First-principles data

transition-state theory on ωB97M-V//r²SCAN+rVV10 predicts that the reaction O-H* + RuCp2 → O-Ru(C5H5)* + CpH (RuCp2 = bis(cyclopentadienyl)ruthenium) at a full inhibitor layer of butylphosphonic acid (bound by BuPO3H2 + OH* → PC4H10O3* + H2O; 3.4 per nm²), less one molecule per cell, on amorphous SiO2 with 4.1 OH per nm² (1.45 nm² cell, gas at 10 Pa) (remark: not checked against measurements; an unconfirmed saddle; one patch of a glass that a learned potential made; the separated products may be too high; the slab has a lower form; with estimated vibrations) has a log10 of the site-normalised net rate (s⁻¹) at 150 °C, parallel reactions not considered of -18.7, a log10 of the site-normalised net rate (s⁻¹) at 250 °C, parallel reactions not considered of -15.2 and a log10 of the site-normalised net rate (s⁻¹) at 350 °C, parallel reactions not considered of -12.8. transition-state theory on rev-vdW-DF2//r²SCAN+rVV10 predicts that the reaction C4H4N* + H2O → pyrrole + OH* at a full inhibitor layer of pyrrole (bound by pyrrole + OH* → C4H4N* + H2O; 3.3 per nm²) on amorphous HfO2 surface bearing 6.7 OH groups per nm² (at a gas pressure of 10 Pa, in a 1.19 nm² simulation cell) (remark: r2SCAN+rVV10 missed its lab check on layers' densities and losses; a higher saddle may lie on the way; one patch of a glass that a learned potential made; the loss may only thin the layer) has a log10 of the site-normalised net rate (s⁻¹) at 150 °C, parallel reactions not considered of 3.8, a log10 of the site-normalised net rate (s⁻¹) at 250 °C, parallel reactions not considered of 3.1, a log10 of the site-normalised net rate (s⁻¹) at 350 °C, parallel reactions not considered of 2.6 and a log10 of the site-normalised net rate (s⁻¹) at 450 °C, parallel reactions not considered of 2.3. transition-state theory on optB88-vdW//r²SCAN+rVV10 predicts that the reaction Hf(NEtMe)4 → C12H31HfN4* + H* (by C-H scission; Hf(NEtMe)4 = tetrakis(ethylmethylamido)hafnium) at a full inhibitor layer of trimethoxy(propyl)silane (bound by Si(nPr)(OMe)3 → SiC5H13O2* + CH2O* + ½ H2; 2.0 per nm²), less one molecule per cell, on bare W(110) surface (at a gas pressure of 10 Pa, in a 1.48 nm² simulation cell) (remark: not checked against measurements; an unconfirmed saddle; assumes that the H is carried off; the reference layer relaxed to a lower form; with estimated vibrations) has a log10 of the site-normalised net rate (s⁻¹) at 150 °C, parallel reactions not considered of 3.3, a log10 of the site-normalised net rate (s⁻¹) at 250 °C, parallel reactions not considered of 2.4 and a log10 of the site-normalised net rate (s⁻¹) at 350 °C, parallel reactions not considered of 0.9. transition-state theory on rev-vdW-DF2//r²SCAN+rVV10 predicts that the reaction N-H* + Ru(C6H6)(chd) → N-Ru(chd)(C6H6·H)* (Ru(C6H6)(chd) = (benzene)(1,3-cyclohexadiene)ruthenium) on amorphous Si3N4 with 4.3 NH2 and 4.3 NH per nm² (1.16 nm² cell, gas at 10 Pa) (remark: this method missed its lab check on sticking probabilities; a lower path may exist; its edge-sharing tetrahedra may be unusually reactive; one patch of a glass that a learned potential made; the product can fall back, so it assumes a further step that takes 1 s; the slab has a lower form; with estimated vibrations) has a log10 of the site-normalised net rate (s⁻¹) at 150 °C, parallel reactions not considered of -23.8, a log10 of the site-normalised net rate (s⁻¹) at 250 °C, parallel reactions not considered of -22.2, a log10 of the site-normalised net rate (s⁻¹) at 350 °C, parallel reactions not considered of -21.1 and a log10 of the site-normalised net rate (s⁻¹) at 450 °C, parallel reactions not considered of -20.3.